First-principles data

Calculations on orthorhombic Zr3N [Pnma] (temperature: 1200) with PET-MAD corrected by r²SCAN, by classical dynamics yield an average linear CTE (300–1200 K, MD with a DFT-corrected MLIP) of 7.7 ppm/K.